Compound	Case	Theory	SiH height at 7.2 fs relative to its initial position [Å]	SiH height at 15.06 fs relative to its initial position [Å]	SiH height at 25.26 fs relative to its initial position [Å]	SiH height at 37.77 fs relative to its initial position [Å]	SiH height at 56.36 fs relative to its initial position [Å]	SiH height at 79.9 fs relative to its initial position [Å]
Si(111), with one H on each top Si atom	recoil ejection of SiH from the surface, kick along the outward normal to the group SiH as a whole, which has 3 Si-Si bonds to the surface and whose Si lies 1.50 Å below the highest atom, 1.15 nm² cell at 0 K, one trajectory after a recoil of 8.74 eV	r2SCAN molecular dynamics	0.54	1.05	1.57	2.02	2.53	3.01